[PBEsol] rock-salt caesium iodide, (001) in-plane biaxial strain of +3%: calculated density = 3.664 g/cm^3, mean NN distance = 3.799 Å, d_min(Cs–first shell) = 3.799 Å, longest center-to-vertex distance in the Cs coordination polyhedron = 3.937 Å, strain perpendicular to the (001) plane = -0.613 % [expt.: unstrained CsI (Pm-3m): density = 4.509 g/cm³ (single crystal, 300 K)]
[PBEsol] CuKN2Ti in #115: calculated density = 3.837 g/cm^3, mean NN distance = 2.160 Å, lattice parameter along the a axis = 3.550 Å, c-axis length = 6.133 Å, mean distance between the potassium site and the 10 closest atoms = 3.142 Å
[rev-vdW-DF2] C7GePb6 in #160: calculated density = 9.332 g/cm^3, mean NN distance = 2.039 Å, lattice parameter along the a axis = 3.127 Å, c-axis length = 88.22 Å, mean first-shell distance at the Pb site = 2.533 Å
[PBEsol] CGSe in #141: calculated density = 6.797 g/cm^3, mean NN distance = 2.603 Å, lattice parameter along the a axis = 5.205 Å, c-axis length = 10.50 Å, d_min(Cu–any atom) = 2.603 Å [expt.: CuGaSe2 (chalcopyrite, I-42d): density = 5.56 g/cm³]